DFT results

Calculations on the neutral point defect V$_\text{Ra}$ in orthorhombic Mn1 N3 Ra1 (Cmcm, No. 63) (30-atom host supercell, chemical potentials taken from the elemental phases) with DFT (PBEsol) yield a defect formation energy of 3.38 eV.

Calculations on a neutral Vac$_{O}$ center in KLi$_6$IrO$_6$ (#166) (relative to the pure elements, supercell of 28 atoms) with optB88-vdW (remark: doubtful: it includes the strain energy of another functional's geometry) yield a defect formation energy of 4.34 eV.

With r2SCAN meta-GGA, we obtain for a neutral S$_{Mg}$ center in Mg$_2$CrCo$_3$S$_8$ (#166) (relative to the pure elements, supercell of 28 atoms) (remark: not the ground state) a defect formation energy of 4.58 eV.

With r²SCAN+D3(BJ)-ATM, we obtain for a neutral Vac$_{Ti}$ center in MgLu$_2$TiO$_6$ (#14) (relative to the pure elements, supercell of 40 atoms) a defect formation energy of 16.06 eV.